DFT results

We ran r2SCAN + T-matrix and Boltzmann transport on substitutional I on the C site in 4H-SiC (4H polytype, hexagonal (h) C site, charge +3, no free-carrier scattering, 1e20 defects/cm³) (remark: this method missed its lab check on dopants that give free carriers; the defect's scattering is probably a little low) and found that its average phonon-defect scattering rate at 2 THz is 2.2 ns⁻¹, its average phonon-defect scattering rate at 3 THz is 30 ns⁻¹, its average phonon-defect scattering rate at 4 THz is 740 ns⁻¹, its average phonon-defect scattering rate at 6 THz is 79 ns⁻¹, its average phonon-defect scattering rate at 8 THz is 120 ns⁻¹ and its average phonon-defect scattering rate at 12 THz is 140 ns⁻¹.

We ran PBEsol (partly with r2SCAN force constants) + T-matrix and Boltzmann transport on Sn on Al's site in wurtzite AlN (P63mc) (charge +1, no free-carrier scattering, 1e20 defects/cm³) (remark: the same calculation in r2SCAN missed its lab check on dopants that give free carriers; the defect's scattering is probably a little low) and found that its average phonon-defect scattering rate at 2 THz is 2.8 ns⁻¹, its average phonon-defect scattering rate at 3 THz is 39 ns⁻¹, its average phonon-defect scattering rate at 4 THz is 400 ns⁻¹, its average phonon-defect scattering rate at 6 THz is 86 ns⁻¹, its average phonon-defect scattering rate at 8 THz is 80 ns⁻¹ and its average phonon-defect scattering rate at 12 THz is 63 ns⁻¹.

We ran r2SCAN + T-matrix and Boltzmann transport on substitutional Be on the Ga site in beta-Ga$_{2}$O$_{3}$ (tetrahedral Ga site, charge -1, no free-carrier scattering, 1e20 defects/cm³) (remark: this method missed its lab check on dopants that give free carriers; the defect's scattering is probably a little low; the change in the bonds probably reaches beyond the atoms calculated) and found that its average phonon-defect scattering rate at 1.5 THz is 0.53 ns⁻¹, its average phonon-defect scattering rate at 2 THz is 2.2 ns⁻¹, its average phonon-defect scattering rate at 3 THz is 8.4 ns⁻¹, its average phonon-defect scattering rate at 4 THz is 39 ns⁻¹ and its average phonon-defect scattering rate at 6 THz is 70 ns⁻¹.